First-principles data

A Zr atom (in Cl3Zr; bonded to 3 Cl, and to 2 Si of the surface) of reacted ZrCl4 (split into Cl3Zr (on Si) and Cl (on Si)) on bare Si(111) reconstructed 2×2 with adatoms and rest atoms (adsorbed at a surface density of 0.65 × 10¹⁴ per cm²) was studied in r2SCAN+rVV10 (remark: the real surface's full reconstruction is left out; other products may be lower), where its shortest bond length Zr-Cl equals 2.33 Å, its longest bond length Zr-Cl equals 2.41 Å, its shortest bond length Zr-Si (to the surface) equals 2.74 Å, its longest bond length Zr-Si (to the surface) equals 2.87 Å and its height above the adsorbate-free surface's top heavy atom equals 1.8 Å.